Compound	Space group	System	Method	Remark	Result
Ge2Sb2SeTe4	Cm	-	DFT (PBEsol)	-	shortest distance from Sb to its first shell of neighbours 2.746 Å; longest distance from Sb to its first shell of neighbours 3.148 Å
Ba2Sb2O5	P2_1/c, no. 14	-	r2SCAN meta-GGA	-	shortest distance from Sb to its first shell of neighbours 1.955 Å; longest distance from Sb to its first shell of neighbours 2.108 Å
Li2H2SbCl	Pm	at 7.5 GPa	DFT (PBE)	doubtful	shortest distance from Sb to its first shell of neighbours 1.739 Å; longest distance from Sb to its first shell of neighbours 1.739 Å
BiSb3Te6	Pm	-	PBE+D3(BJ)	-	shortest distance from Sb to its first shell of neighbours 2.975 Å; longest distance from Sb to its first shell of neighbours 3.204 Å
LiSbSe2	Cm, no. 8	-	DFT-LDA	-	shortest distance from Sb to its first shell of neighbours 2.535 Å; longest distance from Sb to its first shell of neighbours 3.119 Å
GaAl5Sb6	Pm, no. 6	-	DFT (PBEsol)	-	shortest distance from Sb to its first shell of neighbours 2.651 Å; longest distance from Sb to its first shell of neighbours 2.674 Å
InGa3As2Sb2	Pm, no. 6	-	DFT (PBEsol)	-	shortest distance from Sb to its first shell of neighbours 2.623 Å; longest distance from Sb to its first shell of neighbours 2.797 Å
Sb2O5	P2_1/c, no. 14	-	r2SCAN meta-GGA	-	shortest distance from Sb to its first shell of neighbours 1.882 Å; longest distance from Sb to its first shell of neighbours 2.148 Å
Sn5SbAs6	Cm, no. 8	-	DFT (PBE)	-	shortest distance from Sb to its first shell of neighbours 2.690 Å; longest distance from Sb to its first shell of neighbours 2.797 Å
In4Al2P5Sb	Pm	-	DFT (PBEsol)	-	shortest distance from Sb to its first shell of neighbours 2.616 Å; longest distance from Sb to its first shell of neighbours 2.770 Å
InGa2AlSb2As2	Cm, no. 8	-	DFT (PBE)	-	shortest distance from Sb to its first shell of neighbours 2.660 Å; longest distance from Sb to its first shell of neighbours 2.830 Å
Au5Sb	R32, no. 155	under biaxial strain of -1.6% in the (0001) plane	DFT (PBEsol)	doubtful	shortest distance from Sb to its first shell of neighbours 2.946 Å; longest distance from Sb to its first shell of neighbours 2.946 Å
BiSbTe3	Cm, no. 8	-	PBE+D3(BJ)	-	shortest distance from Sb to its first shell of neighbours 2.882 Å; longest distance from Sb to its first shell of neighbours 3.307 Å
SbAs7	Pm, no. 6	-	PBE+D3(BJ)	-	shortest distance from Sb to its first shell of neighbours 2.688 Å; longest distance from Sb to its first shell of neighbours 2.701 Å
Y4Sb2Te3	P-43m, no. 215	at p = 4 GPa	r2SCAN meta-GGA	doubtful	shortest distance from Sb to its first shell of neighbours 2.972 Å
In2GaAlSb4	Pm	-	DFT (PBEsol)	-	shortest distance from Sb to its first shell of neighbours 2.645 Å; longest distance from Sb to its first shell of neighbours 2.826 Å
GaAlSb2	Cm	-	DFT-LDA	-	shortest distance from Sb to its first shell of neighbours 2.618 Å; longest distance from Sb to its first shell of neighbours 2.662 Å
TaSbO5	Pm, no. 6	-	DFT-LDA	-	shortest distance from Sb to its first shell of neighbours 1.907 Å; longest distance from Sb to its first shell of neighbours 2.090 Å
InAlB2Sb4	Cm, no. 8	-	DFT (PBEsol)	-	shortest distance from Sb to its first shell of neighbours 2.269 Å; longest distance from Sb to its first shell of neighbours 2.703 Å
Ge2BiSb3Te8	Cm, no. 8	-	r2SCAN meta-GGA	-	shortest distance from Sb to its first shell of neighbours 2.939 Å; longest distance from Sb to its first shell of neighbours 3.323 Å